Simulation summary

r²SCAN+rVV10 run on NbTl2CsS4 (space group #121) finished: quadrupole coupling size (S) = 4.04 MHz, highest NQR line (S) = 2.28 MHz
r²SCAN+rVV10 run on Rb2InHCl6 (space group Cm) finished: quadrupole coupling size (In) = 147 MHz, highest NQR line (In) = 24.3 MHz, field gradient Vzz (H) = 2.33 ×10²¹ V/m², field gradient's asymmetry (H) = 0.00, quadrupole coupling size (H) = 0.161 MHz, highest NQR line (H) = 0.121 MHz
DFT-r2SCAN run on CrSrN3 (space group #11) finished: quadrupole coupling size (Cr) = 1.54 MHz, highest NQR line (Cr) = 0.820 MHz
r²SCAN+rVV10 run on CsH2TeCl8 (space group #2) finished: quadrupole coupling size (H) = 0.156 MHz, highest NQR line (H) = 0.117 MHz, field gradient Vzz (Te) = -3.09 ×10²¹ V/m², field gradient's asymmetry (Te) = 0.96
DFT-r2SCAN run on SnAl3Mg2 (space group #166) finished: quadrupole coupling size (Al) = 8.06 MHz, highest NQR line (Al) = 2.38 MHz
DFT-r2SCAN run on GaZnNb4 (space group #124) finished: quadrupole coupling size (Zn) = 6.13 MHz, highest NQR line (Zn) = 1.84 MHz, field gradient Vzz (Ga) = 6.49 ×10²¹ V/m², field gradient's asymmetry (Ga) = 0.00, quadrupole coupling size (Ga) = 26.8 MHz, highest NQR line (Ga) = 13.4 MHz
DFT-r2SCAN run on La2Nb2O5S2 (space group I4/mmm) finished: quadrupole coupling size (Nb) = 30.0 MHz, highest NQR line (Nb) = 4.99 MHz, field gradient Vzz (S) = 1.54 ×10²¹ V/m², field gradient's asymmetry (S) = 0.00, quadrupole coupling size (S) = 2.58 MHz, highest NQR line (S) = 1.29 MHz
DFT-r2SCAN run on NpCu2Ge2 (space group I4/mmm) finished: quadrupole coupling size (Ge) = 36.9 MHz, highest NQR line (Ge) = 6.14 MHz
r²SCAN+rVV10 run on TaSrCsSe4 (space group #11) finished: quadrupole coupling size (Sr) = 28.4 MHz, highest NQR line (Sr) = 4.65 MHz, field gradient Vzz (Ta) = -7.82 ×10²¹ V/m², field gradient's asymmetry (Ta) = 0.69, quadrupole coupling size (Ta) = 599 MHz, highest NQR line (Ta) = 122 MHz
r²SCAN+rVV10 run on CuKSe3 (space group #15) finished: quadrupole coupling size (Cu) = 25.2 MHz, highest NQR line (Cu) = 13.4 MHz
DFT-r2SCAN run on brannerite-type V2ZnO6 finished: quadrupole coupling size (V) = 6.53 MHz, highest NQR line (V) = 1.37 MHz
DFT-r2SCAN run on CuSr2AsN (space group #11) finished: quadrupole coupling size (As) = 105 MHz, highest NQR line (As) = 56.0 MHz, field gradient Vzz (N) = -1.77 ×10²¹ V/m², field gradient's asymmetry (N) = 0.16, quadrupole coupling size (N) = 0.876 MHz, highest NQR line (N) = 0.692 MHz
r²SCAN+rVV10 run on C10H10N2NiS8 (space group P21/c) finished: quadrupole coupling size (Ni) = 46.9 MHz, highest NQR line (Ni) = 24.6 MHz
r²SCAN+U run on MoCuO4 (space group #13) finished: quadrupole coupling size (Mo) = 6.68 MHz, highest NQR line (Mo) = 1.85 MHz
DFT-r2SCAN run on Al3PdZr3Si2 (space group #189) finished: quadrupole coupling size (Pd) = 28.4 MHz, highest NQR line (Pd) = 8.52 MHz, field gradient Vzz (Al) = -1.37 ×10²¹ V/m², field gradient's asymmetry (Al) = 0.28, quadrupole coupling size (Al) = 4.87 MHz, highest NQR line (Al) = 1.44 MHz
DFT-r2SCAN run on IrMnTi2 (space group #123) finished: quadrupole coupling size (Mn) = 30.6 MHz, highest NQR line (Mn) = 9.18 MHz
r²SCAN+U run on CoBeSi2O6 (space group #72) finished: quadrupole coupling size (Co) = 90.9 MHz, highest NQR line (Co) = 19.5 MHz, field gradient Vzz (Si) = -1.50 ×10²¹ V/m², field gradient's asymmetry (Si) = 0.85
r²SCAN+rVV10 run on Au3Cs6HBr2 (space group #12) finished: quadrupole coupling size (Br) = 4.64 MHz, highest NQR line (Br) = 2.33 MHz
DFT-r2SCAN run on Zn5AgPd2Mg2 (space group #127) finished: quadrupole coupling size (Pd) = 71.1 MHz, highest NQR line (Pd) = 21.3 MHz, field gradient Vzz (Ag) = -2.12 ×10²¹ V/m², field gradient's asymmetry (Ag) = 0.00
DFT-r2SCAN run on K3AsO3S (space group #161) finished: quadrupole coupling size (As) = 38.9 MHz, highest NQR line (As) = 19.5 MHz, field gradient Vzz (O) = 12.6 ×10²¹ V/m², field gradient's asymmetry (O) = 0.05, quadrupole coupling size (O) = 7.82 MHz, highest NQR line (O) = 2.34 MHz
DFT-r2SCAN run on Zn2Pt3Mn (space group #123) finished: quadrupole coupling size (Zn) = 6.34 MHz, highest NQR line (Zn) = 1.90 MHz
DFT-r2SCAN run on RhBiSbO6 (space group #163) finished: quadrupole coupling size (O) = 6.23 MHz, highest NQR line (O) = 1.86 MHz
DFT-r2SCAN run on Ru2InSr6O12 (space group #12) finished: quadrupole coupling size (Ru) = 52.8 MHz, highest NQR line (Ru) = 15.1 MHz
DFT-r2SCAN run on RuO5S (space group #15) finished: quadrupole coupling size (S) = 2.57 MHz, highest NQR line (S) = 1.33 MHz